DFT results

r2SCAN run on H at the Rh Σ11 (113) symmetric tilt GB with [1-10] tilt axis (fcc), 0.84 nm² per solute atom (remark: not checked against measurements) finished: solute segregation energy at the fracture surface, lowest-energy site of both surfaces, relative to an interstitial site in bulk Rh (negative means attraction to the surface) = -0.91 eV
RPBE//rev-vdW-DF2 run on adsorbed CH layer on Sc/Si-terminated ScSi(010) (lattice constants c < a < b), 1.16 nm² surface supercell (remark: not checked against measurements; the program warned about an electronic state) finished: mean reaction energy per adsorbate for forming the adlayer from CH₄(g) and H₂(g), at 0.9 nm⁻² = 1.67 eV, mean reaction energy per adsorbate for forming the adlayer from CH₄(g) and H₂(g), at 3.4 nm⁻² = 1.73 eV, mean reaction energy per adsorbate for forming the adlayer from CH₄(g) and H₂(g), at 5.2 nm⁻² = 1.72 eV, mean reaction energy per adsorbate for forming the adlayer from CH₄(g) and H₂(g), at 6.9 nm⁻² = 1.77 eV, mean reaction energy per adsorbate for forming the adlayer from CH₄(g) and H₂(g), at 7.7 nm⁻² = 1.76 eV, mean reaction energy per adsorbate for forming the adlayer from CH₄(g) and H₂(g), at 8.6 nm⁻² = 1.82 eV
HSE06 run on Y-doped tetragonal (P42/nmc) ZrO₂ with Y on 6.25% of cation sites and compensating vacancies on 1.56% of O sites, fully relaxed Zr₃₀Y₂O₆₃ supercell, one special quasi-random structure (remark: not checked against measurements) finished: calculated band-gap energy (counting any defect levels) = 5.69 eV
HSE06 run on Hf₀.₅Zr₀.₅O₂ (polar orthorhombic, Pca2_1) co-doped with Al on 6.25% and Sc on 6.25% of cation sites, with charge-compensating vacancies on 3.12% of the O sublattice, fully relaxed Hf₁₄Zr₁₄Al₂Sc₂O₆₂ supercell, one special quasi-random structure (remark: not checked against measurements; a more distorted form of the stress-free polar phase is lower; uncertain, as one strain is very soft) finished: BH = 193 GPa, Hill shear modulus, GH = 75 GPa
scalar-relativistic r²SCAN run on isolated neutral Sr–Cs atom pair, lowest state found, φ defined by V(r) = (Z_1Z_2e²/4πε_0r)φ(r) (remark: not checked against measurements) finished: V(r)/[Z₁Z₂e²/(4πε₀r)] at a separation of 1.4 Å = 0.00330, V(r)/[Z₁Z₂e²/(4πε₀r)] at a separation of 1.5 Å = 0.00258, V(r)/[Z₁Z₂e²/(4πε₀r)] at a separation of 1.6 Å = 0.00200, V(r)/[Z₁Z₂e²/(4πε₀r)] at a separation of 1.8 Å = 0.00122, V(r)/[Z₁Z₂e²/(4πε₀r)] at a separation of 2 Å = 0.000762, V(r)/[Z₁Z₂e²/(4πε₀r)] at a separation of 2.2 Å = 0.000478
r²SCAN with semicore states run on amorphous In-Ga-Zn oxide (In:Ga:Zn = 3:1:2), O atom (bonded to 4 In at 2.15 to 2.34 Å), defect-free, quenched sample 7 (remark: such values missed their lab check; a learned potential made the glass) finished: C_Q (e²qQ/h) of ¹⁷O = -1.61 MHz
LDA run on Al-doped polar orthorhombic HfO₂ (Pca2₁) with Al on 6.25% of cation sites and charge-compensating vacancies on 1.56% of O sites, in-plane cell vectors of the polar phase's (111) plane scaled by -2% biaxial strain, own orientation of lowest energy, one special quasi-random Hf₃₀Al₂O₆₃ cell (remark: not checked against measurements; the polar phase is strongly distorted; the best-oriented polar phase is strongly distorted) finished: energy difference from the polar Pca2_1 film, E − E_film(Pca2_1) = 0.0 meV per formula unit
rev-vdW-DF2//r²SCAN+rVV10 run on Ge(100)-(2×1) with H-Ge-Ge-H surface dimers (one H per dimer atom), reaction Ge-H* + SiH4 → Ge-SiH3* + H2, 1.28 nm² surface unit cell (remark: r2SCAN+rVV10 missed its lab check on barriers; other bonds change too) finished: surface reaction barrier starting from the adsorbed state = 1.55 eV, TS energy relative to separated reactants = 1.35 eV
HSE06 + Boltzmann transport with a constant mean free path run on GaMg₂Li [Fm-3m, cubic], geometry optimized at the r²SCAN level (remark: not checked against measurements) finished: [ρ(B) − ρ(0)]/ρ(0) (orbital, B ⊥ J, mean of three axes, Bλ = 100 T nm) = 2.8 %, [ρ(B) − ρ(0)]/ρ(0) (orbital, B ⊥ J, mean of three axes, Bλ = 1000 T nm) = 92 %, longitudinal orbital MR ratio [ρ(B) − ρ(0)]/ρ(0) at Bℓ = 100 T nm, three-axis mean = 1.5 %, longitudinal orbital MR ratio [ρ(B) − ρ(0)]/ρ(0) at Bℓ = 1000 T nm, three-axis mean = 32 %
RPBE//rev-vdW-DF2 run on adlayer of NiCp on Si-terminated NiSi2(111), 1.54 nm² surface supercell (remark: not checked against measurements; at best metastable in rev-vdW-DF2) finished: mean reaction energy per adsorbate for forming the adlayer from Ni(s), CH₄(g) and H₂(g), at 3.3 nm⁻² = 6.48 eV, mean reaction energy per adsorbate for forming the adlayer from Ni(s), CH₄(g) and H₂(g), at 5.9 nm⁻² = 7.77 eV
PBEsol ΔSCF on r²SCAN+rVV10 geometries run on silicon (100) surface in the 2×1 reconstruction with one hydrogen atom bonded to each dimer atom, N atom (in C9H17HfN2; bonded to 2 C and Hf; one of 2 alike) of the adsorbed product of the step Si-H* + HfCp(NMe2)3 → Si-Hf(C5H5)(NMe2)2* + HNMe2, coverage 0.85 × 10¹⁴ cm⁻² (remark: not checked against measurements; the product may have lower forms) finished: nitrogen 1s binding energy relative to that of N bonded to 2 C and one Hf in cyclopentadienyl tris(dimethylamino)hafnium vapour = -0.25 eV
rev-vdW-DF2 run on reaction Ni(EtCp)* → Ni(cyclo[C(CHCH3)CHCHCHCH])* + H* on Ni(111) finished: C-H separation at the saddle point for the dissociating bond = 1.53 Å, abs(ν_imag) at the TS, rigid slab = 880 1/cm, Bader charge on the adsorbate in the transition state (net) = 0.00 e, ΔZPE‡ (forward) = -0.17 eV
a collision-limit estimate on ωB97M-V//PBE0-D3(BJ) run on gas-phase reaction Hf(MeCp)(OtBu)3 → Hf(MeCp)(OtBu)2 + OtBu (remark: not checked against measurements) finished: log10 k∞ (s⁻¹), upper bound, 200 °C = -32.8, log10 k∞ (s⁻¹), upper bound, 300 °C = -23.4, log10 k∞ (s⁻¹), upper bound, 400 °C = -16.9
r²SCAN on geometries relaxed in each spin run on gaseous Ti(C17H29)(C7H7) (C17H29 has SMILES CC(C)c1c[c-](C(C)C)c(C(C)C)c1C(C)C, C7H7 has SMILES C1=CC=C[CH-]C=C1), from the crystal with space group P21/c, 4 formula units per primitive cell, hypothetical packing copied from the Zr analogue finished: energy of the S = 1 state relative to the S = 0 state = 94 kJ/mol
RPBE//rev-vdW-DF2 run on decomposition of adsorbed Mo(CO)₆ to adsorbed Mo(CO)₅ and adsorbed CO on Mo(110) with 4.6 preadsorbed H atoms per nm², 1.75 nm² surface supercell (remark: the top lies below the separated reactants or products) finished: intrinsic activation energy of the surface step, from the adsorbed reactant = -0.01 eV, ETS − E(gas-phase reactant) = -2.12 eV, transition-state energy relative to that on the clean surface, both referenced to the gas phase = 0.02 eV
ωB97M-V//ωB97X-D3(BJ) run on gas-phase ion-pair formation e⁻ + ZrCp(NMe2)2 → Zr(NMe2)2⁺ + Cp⁻ + e⁻ (remark: not checked against measurements) finished: 0 K thermochemical threshold energy = 8.20 eV
DD-RSH-CAM run on zinc-blende GaP [F-43m, cubic], Moᵢ defect finished: minimum Mo–Ga interatomic distance in charge state +2 = 2.53 Å, minimum Mo–Ga interatomic distance in charge state +1 = 2.50 Å, minimum Mo–Ga interatomic distance in charge state 0 = 2.49 Å
ωB97M-V//ωB97X-D3(BJ) run on gas-phase ion-pair formation e⁻ + ScCl2(OEt) → ScCl2⁻ + OEt⁺ (rearranged) + e⁻ (remark: not checked against measurements; unsure, as CCSD(T) disagrees) finished: 0 K thermochemical threshold energy = 9.67 eV
r2SCAN run on a-InGaZnO₄ at a low density of 5.24 g/cm³, Ga atom (bonded to 4 O and 1 H; to 4 O without the defect; 1.85 Å from the defect) at an O vacancy holding two H (charge +2; as one H on metal and a hydroxyl; the missing O was bonded to 2 Ga and 1 Zn; nearest metals Ga at 1.9 Å, Ga at 1.9 Å, Zn at 2.6 Å, In at 3.6 Å and Ga at 3.8 Å) (remark: such values missed their lab check; a learned potential made the glass) finished: ⁷¹Ga QCC (C_Q) = 26.5 MHz, asymmetry parameter η of the electric field gradient tensor = 0.36
HISS + transition-state theory with a kT/h prefactor run on oxygen vacancy near the a-HfO₂/a-InGaZn₄O₇ interface, 2.0 Å into the amorphous InGaZn4O7 from interface 2, total charge +1, reaction: H in the O vacancy → the vacancy + H on a nearby anion (remark: one path at one site in one model; may include a change elsewhere in the stack; not checked against measurements) finished: log10 kf (kf in s⁻¹, ZPE-corrected) at 125 °C = -12.7, log10 kf (kf in s⁻¹, ZPE-corrected) at 400 °C = -2.0, zero-point-corrected log10 of the reverse reaction rate in s⁻¹ at 125 °C = -6.7, zero-point-corrected log10 of the reverse reaction rate in s⁻¹ at 400 °C = 1.5
HSE06 on r²SCAN geometries run on amorphous InZnO_x (In/Zn = 2/1), In atom (bonded to 5 O; 2.68 Å from the defect) at an O vacancy holding two H (charge +2; as one H on metal and a hydroxyl; the missing O was bonded to 4 In; nearest metals In at 2.1 Å, In at 2.2 Å, In at 2.7 Å, In at 3.1 Å and In at 3.5 Å) (remark: such values missed their lab check, which had only other elements; a learned potential made the glass) finished: C_Q (e²qQ/h) of ¹¹⁵In = 261 MHz
ωB97M-V/SMD//B3LYP-D4 run on the aqueous cleavage of the Si-N bond of Si(NHSiH3)2(NH2)-NHSiH3 (a cluster model of silicon nitride) by acid hydrolysis with H3O⁺, 3 further explicit waters, etchant at 1 mol/L, associative path (remark: this method missed its lab check) finished: Gibbs free energy of the product complex relative to the separated reactants at 25 °C = -57.5 kJ/mol
PBEsol ΔSCF on r²SCAN+rVV10 geometries run on α-cristobalite SiO2(101) with 4.9 single silanols per nm², Hf atom (in Cl2HHfSe; bonded to 2 Cl and Se, and to 2 O of the surface) of the adsorbed product of the step O-HfCl3* + H2Se → O-HfCl2(SeH)* + HCl (earlier: HfCl4 binds at O-H and loses Cl as HCl), coverage 0.61 per nm² (remark: not checked against measurements; the product may have lower forms; less sure for a transition metal in a compound) finished: Hf 4f7/2 core-level shift with respect to Hf bound to 4 Cl atoms in gaseous HfCl₄ = -1.34 eV
HSE06 run on monoclinic HfO₂, Vac(O)-Sn(Hf) associate, most favourable atomic arrangement for each defect charge (remark: it may have changed its form; not checked against measurements) finished: change in defect formation energy at -2% biaxial strain in the (001) plane for charge state 0 = -181 meV
ωB97M-V//ωB97X-D3(BJ) run on gaseous GeMe3(StBu), name: (tert-butanethiolato)trimethylgermane (remark: not checked against measurements) finished: vertical ionization potential = 8.26 eV, adiabatic ionization potential = 7.98 eV
HSE06 ΔSCF on r²SCAN+rVV10 geometries run on gaseous (tert-butylimido)tris(diethylamido)tantalum (Ta(NtBu)(NEt2)3), C atom (bonded to 3 H and C; C-C 1.52 Å; one of 6 alike), single molecule in vacuum (remark: its lab check passed, but lacked some of these elements) finished: C 1s CEBE (vs. vacuum, calibrated to one measured line) = 290.02 eV, C 1s core-level shift with respect to C bound to 4 H atoms in gaseous CH₄ = -0.82 eV
HSE06 run on HfO₂/nitrided-SiO₂ gate stack on Si(001), Si atom (bonded to 4 Si at 2.35 to 2.36 Å; 7.1 Å into the Si from the Si/SiO2 interface at the channel's lower face) in a stack (remark: one small model of the interface) finished: ground-state Si partial charge from intrinsic atomic orbitals = 0.00 e
ωB97M-V//ωB97X-D3(BJ) run on gas-phase ion-pair formation e⁻ + W(tBu)F5 → WF5⁻ + tBu⁺ + e⁻ (remark: not checked against measurements) finished: 0 K thermochemical threshold energy = 5.93 eV
r²SCAN-D4//ωB97X-D3(BJ) run on electron ionization of gaseous CHF₂CF₂CHF₂ with neutral loss of CHF₂CF₂ to leave CHF₂⁺ and 2 free electrons, parent molecule: 1,1,2,2,3,3-hexafluoropropane finished: 0 K thermochemical threshold energy = 12.41 eV
r²SCAN+rVV10//rev-vdW-DF2 run on CN adsorbed on Mo/N-terminated β-Mo2N(001) (remark: the same calculation in rev-vdW-DF2 missed its lab check) finished: formation energy w.r.t. CH₄(g) + NH₃(g) + H₂(g) = 1.30 eV
r²SCAN+rVV10//rev-vdW-DF2 run on CCHCH₂CCCH₂CH₂CHO adsorbed on the Ir(211) surface (remark: the same calculation in rev-vdW-DF2 missed its lab check) finished: formation energy w.r.t. CH₄(g) + H₂O(g) + H₂(g) = 6.77 eV
PBEsol run on t-HfO₂:Ce (P42/nmc, Ce/total cations = 12.5%, dopants grouped on neighboring cation sites), Hf₂₈Ce₄O₆₄ cell at its equilibrium lattice parameters (remark: the same calculation in r2SCAN+rVV10 missed its lab check; the tetragonal cell is distorted, and is tetragonal only on average; the cell is held, and may deform if free; functionals disagree widely) finished: εr^S (static, mean) = 83.9, lowest principal clamped static permittivity ε^S = 21.4, intermediate principal static dielectric constant at constant strain = 81.2, maximum principal value of the clamped static dielectric tensor (constant strain) = 149.1